First-principles data

We ran transition-state theory on HSE06-D3(BJ)//r2SCAN+rVV10 on the reaction Ru(tmm)(CO)3 → Ru(tmm)(CO)2* + CO (Ru(tmm)(CO)3 = tricarbonyl(trimethylenemethane)ruthenium) on a-InGaZnO4 with an OH site density of 6.9 sites/nm² (supercell area 1.16 nm², p_gas = 10 Pa) (remark: r2SCAN+rVV10 missed its lab check on sticking probabilities; one patch of a glass that a learned potential made; the slab has a lower form; with estimated vibrations) and found that its log10 of the net rate per site in s⁻¹, ignoring competing reactions (150 °C) is -9.9, its log10 of the net rate per site in s⁻¹, ignoring competing reactions (250 °C) is -8.1, its log10 of the net rate per site in s⁻¹, ignoring competing reactions (350 °C) is -6.9 and its log10 of the net rate per site in s⁻¹, ignoring competing reactions (450 °C) is -6.0.
When adsorbed BCl3 on Mo(321) with preadsorbed B at 23.4 atoms/nm² (simulation cell of 1.11 nm² in the surface plane) is calculated with rev-vdW-DF2 (remark: the surface itself rearranges; the layer rearranges into a lower form than its reference; an adsorbed state may be short-lived; the layer has a lower arrangement that the search missed), the net Bader charge on the adsorbate is -0.51 e, the work function change on adsorption is 0.07 eV and the highest harmonic wavenumber of the adsorbate is 803 cm-1.
We ran rev-vdW-DF2//r2SCAN+rVV10 on the etch step F2(g) → F (on a further Si and a further Si) + F (on its neighbour Si), with the surface's Si-Si parted (the first reaction of F2 near the Ge-Si dimer bond of (*Si)2(*SiH)GeH; Ge in place of the reacting Si atom) on Si(100)-(2×1), with one H on each dimer atom (1.18 nm² cell) (remark: not checked against measurements) and found that its reaction energy (from the separated reactants to the product) is -5.73 eV.
When the gas-phase reaction Zr(NMe2)3(OiPr) → Zr(NMe2)3(OH) + propene is calculated with transition-state theory on PBE0-D3(BJ) (remark: not checked against measurements), the log10 of the high-pressure rate constant in s⁻¹ (200 °C) is -16.1, the log10 of the high-pressure rate constant in s⁻¹ (300 °C) is -10.9 and the log10 of the high-pressure rate constant in s⁻¹ (400 °C) is -7.3.
When an adlayer of atomic O on Al/Co-terminated CoAl(110) (0.91 nm² cell) is calculated with RPBE//rev-vdW-DF2 (remark: not checked against measurements), the mean formation energy per adsorbate (1.1 per nm², against O2(g)) is -2.67 eV, the mean formation energy per adsorbate (4.4 per nm², against O2(g)) is -2.88 eV, the mean formation energy per adsorbate (6.6 per nm², against O2(g)) is -2.88 eV and the mean formation energy per adsorbate (8.8 per nm², against O2(g)) is -2.89 eV.
When the I1 stacking fault on (0001) in AlN [P63mc] (under 2% tensile biaxial strain in the plane) is calculated with PBEsol on r2SCAN geometries (remark: not checked against measurements), the fault energy is 132 mJ/m².
When Hf0.5Zr0.5O2 (Pca2₁) ((001)-oriented film at -1% epitaxial strain, biaxial, one Hf16Zr16O64 special quasirandom structure, uniform switching in which polar layers become spacers and vice versa) is calculated with r2SCAN+rVV10, the volume per cation site (at the transition state) is 33.10 Å³ and the calculated band gap (at the transition state) is 4.90 eV.
We ran rev-vdW-DF2//r2SCAN+rVV10 on the etch step (*Ge)2(*SiCl)GeCl + H(g) → (*Ge)(*SiCl)GeHCl + *Ge• (H• breaking the Ge-Ge back bond) on Si0.5Ge0.5(100)(2×1) with two Cl per dimer (one on each atom) (at a site with one Ge that starts bonded to Cl at 2.16, Ge at 2.44, Ge at 2.45 and Si at 2.47 Å, whose 2.45 Å bond breaks, 1.22 nm² cell) (remark: not checked against measurements; one random arrangement of the alloy) and found that its reaction energy (from the separated reactants to the product) is -1.10 eV and its reaction energy (from the separated reactants to the product, at the best site found) is -1.17 eV.